Simulation summary

| compound | case | theory | remark | clamped-ion permittivity ε∞,a | relative permittivity at optical frequencies for E ∥ b | ε∞ along c |
|---|---|---|---|---|---|---|
| perovskite-phase CaTiO3 with Hf occupying 4 of the Ti sites in 8 formula units | one SQS supercell relaxed to zero stress, P1 symmetry, pseudocubic a ≤ b ≤ c | LDA | the same calculation in PBEsol on the r2SCAN+rVV10 structure missed its lab check | 5.11 | 5.17 | 5.16 |